Calculated properties

AgLuCsTe3 (Cmcm); r2SCAN+rVV10; shortest Ag–Te bond length 2.75 Å; shortest Lu–Te bond length 3.01 Å; shortest Cs–Te bond length 3.83 Å
Rb3USb3Se8 (R-3m); r2SCAN+rVV10; shortest U–Se bond length 2.85 Å; shortest Sb–Se bond length 2.88 Å; shortest Rb–Se bond length 3.41 Å
Mn3Co (P-1); r2SCAN; shortest Mn–Co bond length 2.53 Å; d_NN(Mn–Mn) 2.53 Å
Ga3Fe7 (C2/m); r2SCAN; shortest Fe–Ga bond length 2.53 Å; d_NN(Fe–Fe) 2.54 Å
Al3Co (C2/m); r2SCAN; shortest Co–Al bond length 2.31 Å
KCaSiO4H (P21); r2SCAN; shortest H–O bond length 1.02 Å; shortest Si–O bond length 1.62 Å; shortest Ca–O bond length 2.29 Å; shortest K–O bond length 2.57 Å
Ga3AgMg2 (Pmm2); r2SCAN; d_NN(Ga–Ga) 2.54 Å; shortest Ag–Ga bond length 2.58 Å; shortest Mg–Ag bond length 2.93 Å; shortest Mg–Ga bond length 2.95 Å
cesium lanthanum double tungstate (CsLaW2O8) (C2/c); r2SCAN; shortest W–O bond length 1.77 Å; shortest La–O bond length 2.45 Å; shortest Cs–O bond length 3.02 Å
Al6GaAuLa2 (P4mm); r2SCAN; shortest Ga–Al bond length 2.50 Å; shortest Au–Al bond length 2.52 Å; shortest La–Al bond length 3.28 Å
Rh2VYSb2 (Pmn21); r2SCAN; shortest V–Rh bond length 2.34 Å; shortest Rh–Sb bond length 2.58 Å; shortest Y–Rh bond length 2.82 Å
GaRuMnW (F-43m); r2SCAN; shortest Mn–Ga bond length 2.59 Å; shortest W–Mn bond length 2.59 Å; shortest W–Ru bond length 2.59 Å
CuTiP2O8 (P21/m); r2SCAN; shortest P–O bond length 1.50 Å; shortest Cu–O bond length 1.86 Å; shortest Ti–O bond length 1.90 Å
Zn6LaBa2 (P6/mmm); r2SCAN; d_NN(Zn–Zn) 2.62 Å; shortest La–Zn bond length 3.35 Å; shortest Ba–Zn bond length 3.43 Å
YCsTe3O8 (R-3); r2SCAN; shortest Te–O bond length 1.85 Å; shortest Y–O bond length 2.26 Å; shortest Cs–O bond length 3.11 Å
PtRhMg2 (Fm-3m); r2SCAN; shortest Mg–Pt bond length 2.69 Å; shortest Mg–Rh bond length 2.69 Å
TiFeP (P21/m); r2SCAN; shortest Fe–P bond length 2.29 Å; shortest Ti–P bond length 2.50 Å
double perovskite IrMgGd2O6; r2SCAN; shortest Ir–O bond length 1.99 Å; shortest Mg–O bond length 2.04 Å; shortest Gd–O bond length 2.29 Å
CrNaGe2Cl8 (P-1); r2SCAN+U+rVV10; shortest Ge–Cl bond length 2.29 Å; shortest Cr–Cl bond length 2.33 Å; shortest Na–Cl bond length 2.69 Å
SrSnP2O8 (P-3); r2SCAN; shortest P–O bond length 1.51 Å; shortest Sn–O bond length 2.03 Å; shortest Sr–O bond length 2.84 Å
Mg30CrVO32 (P4/mmm); r2SCAN+U; shortest Mg–O bond length 1.99 Å; shortest Cr–O bond length 2.10 Å; shortest V–O bond length 2.14 Å
YAm6O12 (R-3); r2SCAN; shortest Am–O bond length 2.25 Å; shortest Y–O bond length 2.25 Å
Ta3HfN6 (P21/m); r2SCAN; shortest Ta–N bond length 2.01 Å; shortest Hf–N bond length 2.26 Å
W4NbTa4 (I4/mmm); r2SCAN; d_NN(W–W) 2.74 Å; shortest Ta–Nb bond length 2.80 Å
V4Ir5Zn (P4/mmm); r2SCAN; shortest V–Ir bond length 2.57 Å; shortest Ir–Zn bond length 2.68 Å
AuAsTe (Cm); r2SCAN+rVV10; d_NN(As–As) 2.47 Å; shortest Au–As bond length 2.54 Å; shortest Au–Te bond length 2.72 Å
Be5K2As4 (Cmcm); r2SCAN; shortest Be–As bond length 2.30 Å; shortest K–Be bond length 3.17 Å
Pd2OF3 (Pm); r2SCAN; shortest Pd–O bond length 2.00 Å; shortest Pd–F bond length 2.12 Å
NpZnO4 (Cmmm); r2SCAN+U; shortest Np–O bond length 1.91 Å; shortest Zn–O bond length 1.96 Å
Li6Ac2O7 (P-1); r2SCAN; d_NN(O–O) 1.50 Å; shortest Li–O bond length 1.91 Å; shortest Ac–O bond length 2.51 Å
OsNiRaO6 (P312); r2SCAN+U; shortest Os–O bond length 1.85 Å; shortest Ni–O bond length 2.03 Å; shortest Ra–O bond length 2.75 Å
IrNi2AgO6 (R3); r2SCAN+U; shortest Ir–O bond length 1.92 Å; shortest Ni–O bond length 1.99 Å; shortest Ag–O bond length 2.17 Å
CaGeSeO6 (P-31c); r2SCAN; shortest Se–O bond length 1.80 Å; shortest Ge–O bond length 1.89 Å; shortest Ca–O bond length 2.37 Å